Task: estimate the r2SCAN+U result for NiO₄Ta in I4₁md.
Answer: effective density of states at the valence band edge at 300 K 4.6e+19 cm⁻³, energy separation to the next valence band of the same spin 0.17 eV and energy distance to the opposite-spin VBM 0.05 eV

Task: estimate the DFT-r2SCAN result for Mg₄PdY in Pmma.
Answer: reflectivity at 450 nm 63 %, reflectivity at 550 nm 69 %, reflectivity at 633 nm 68 % and reflectivity at 650 nm 68 %